Within HSE, the Ru_Zr defect in baddeleyite (ZrO2) (charge -1, spin 1/2, about C1 symmetry, nucleus: Zr with 7 O at 2.05 to 2.27 Å, 3.17 Å from the atom with the most spin) (remark: hardly checked against measurements for such a metal; the isotropic part is numerically unsure by about 3 MHz; the isotropic part lacks core polarization) is found to have a principal ⁹¹Zr hyperfine value (smallest in size) of -10.8 MHz, a principal ⁹¹Zr hyperfine value (middle in size) of -11.7 MHz and a principal ⁹¹Zr hyperfine value (largest in size) of -13.4 MHz.

Within HSE, Y_Hf–H_i in hafnium zirconium oxide (HfZrO4) (space group No. 7) (polar orthorhombic phase, Hf and Zr in alternate (001) planes, charge -1, spin 1/2, about C1 symmetry, nucleus: Zr with 7 O at 2.03 to 2.30 Å, 3.55 Å from the atom with the most spin) (remark: hardly checked against measurements for such a metal; this charge is never the stable one; much of the isotropic part may be the PAW potential's error; the isotropic part is numerically unsure by about 3 MHz; the orbital term is left out, and may be large; the isotropic part lacks core polarization) is found to have a principal ⁹¹Zr hyperfine value (smallest in size) of -10.5 MHz, a principal ⁹¹Zr hyperfine value (middle in size) of -11.6 MHz and a principal ⁹¹Zr hyperfine value (largest in size) of -13.2 MHz.